SrLa₂B₁₈ (space group P4/mmm) by r2SCAN meta-GGA => ΔHf -0.60 eV/atom
nickel tungsten oxide (NiWO₄) (space group C2/m) by r2SCAN+U shifted to the HSE06 gap => absorption threshold for vertical transitions at α = 1 μm⁻¹ 4.90 eV, calculated absorption edge offset above Eg 0.18 eV, absorption threshold for vertical transitions at α = 10 μm⁻¹ 5.11 eV, α_dir(589 nm) 0.00 per μm, theoretical maximum power conversion efficiency of a 0.5 μm thick solar cell from direct absorption 0.0 %
Ba4Sc3UO12 (space group Im-3m) by r2SCAN meta-GGA => closest U–O contact distance 2.06 Å, closest Sc–O contact distance 2.10 Å, closest Ba–O contact distance 2.97 Å
Pd₂Pt₂SeS₃ (space group P4̄m2) by HSE06 hybrid DFT => calculated minimum vertical gap between the valence and conduction bands 0.86 eV, calculated band gap with SOC 0.66 eV, calculated smallest direct gap including spin–orbit coupling (SOC) 0.66 eV
ZnZr2F11 (space group C2/c) by r2SCAN shifted to the HSE06 gap => refractive index n for 589 nm light polarised almost normal to the a–b plane 1.57, index of refraction for b-polarized light (589 nm) 2.03, n(589 nm) at 8° from the a axis 2.25
PdAuAl (space group P1̄) by r2SCAN meta-GGA => unscreened Drude ħω_p 6.05 eV, lowest unscreened intraband plasma energy over electric-field directions 5.28 eV, plasmonic figure of merit −ε′/ε″ at 633 nm 0.48, solar absorptance at zero transmittance 34 %, fraction of daylight transmitted by a 10-nm-thick film 31 %, spectral width of the hyperbolic regime 0.00 eV
K₄CdV₅O₁₅Cl (space group P4) by r2SCAN meta-GGA => ΔHf -2.45 eV/atom
Ti₂AsN (space group R3m) by r2SCAN meta-GGA => absorption cross section per unit volume of a small sphere in water from 400 to 700 nm 14 μm²/μm³, absorption cross section per unit volume of a small sphere in water from 700 to 1350 nm 4.8 μm²/μm³
Zr₇Bi₂ (space group P6̄2m) by r2SCAN meta-GGA => density of states at the Fermi level 0.70 per eV per atom
Cu3Bi (space group Pm-3m) by r2SCAN meta-GGA => V/N 15.6 Å³ per atom
ScAgAuGa (space group F4̄3m), 197Au Mössbauer effect by r2SCAN meta-GGA => gold quadrupole splitting Δ 0.00 mm/s
La₂Al₂Se (space group R3̄m) by r2SCAN+rVV10 => V/N 26.7 Å³ per atom
Cs2LiBiBr6 (space group Fm-3m) by r2SCAN+rVV10 => ΔHf -1.56 eV/atom
CoRhTe₄ (space group P2/m) by r2SCAN+rVV10 => stiffness coefficient c11 53.8 GPa, stiffness coefficient c12 32.7 GPa, stiffness coefficient c13 34.0 GPa, stiffness coefficient c22 122 GPa, stiffness coefficient c23 59.3 GPa, stiffness coefficient c33 124 GPa
SrLaZn₁₀ (space group Pmmm) by r2SCAN meta-GGA => intensity reflection coefficient at 450 nm 65 %, intensity reflection coefficient at 550 nm 64 %, intensity reflection coefficient at 633 nm 61 %, intensity reflection coefficient at 650 nm 61 %
CdRhPuO₆ (space group P3̄1c) by r2SCAN meta-GGA => V/N 12.9 Å³ per atom
SrPtCd (space group Pnma) by r2SCAN meta-GGA => interband part of Im ε(ω) at a photon energy of 3 eV 11, interband part of Im ε(ω) at a photon energy of 5 eV 3.4
CeNiGa (space group P6̄2m) by r2SCAN meta-GGA => closest Ni–Ga contact distance 2.55 Å, closest Ce–Ni contact distance 2.85 Å
SrNiRhSb2 (space group P4/nmm) by r2SCAN meta-GGA => interband part of Im ε(ω) at a photon energy of 3 eV 6.0, interband part of Im ε(ω) at a photon energy of 5 eV 7.9
IrPd₂Bi₄ (space group C2/m) by r2SCAN meta-GGA => real part of the dielectric constant at a wavelength of 633 nm -9.4, imaginary part of the dielectric constant at a wavelength of 633 nm 23
AgZnAl4 (space group C2/m) by r2SCAN meta-GGA => ΔHf 0.01 eV/atom
TlAgNpBr₆ (space group P3̄1c) by r2SCAN+rVV10 => n-type DOS effective mass 13 m_0, effective density of states in the conduction band at 300 K 1.1e+21 per cm³, energy separation to the next conduction band of the same spin 0.00 eV, energy separation to the opposite-spin conduction band minimum 0.64 eV, effective mass of holes 1.6 m_0, hole DOS effective mass 1.6 m_0
NbVCTe2 (space group P3m1) by r2SCAN+rVV10 => plasma frequency 1.98 eV, root-mean-square Fermi velocity 3.48 ×10⁵ m/s, λ × ρ0 46.0 ×10⁻¹⁶ Ω m², smallest principal plasma frequency 0.80 eV, maximum plasma frequency 2.35 eV, ρλ along the most favorable axis 33.0 ×10⁻¹⁶ Ω m²
TaNb₂Mo (space group F4̄3m) by r2SCAN meta-GGA => Ta 5d projected DOS at the Fermi level (states/eV per Ta atom) 0.83, Nb 4d projected DOS at the Fermi level (states/eV per Nb atom) 1.01, Mo 4d projected DOS at the Fermi level (states/eV per Mo atom) 0.83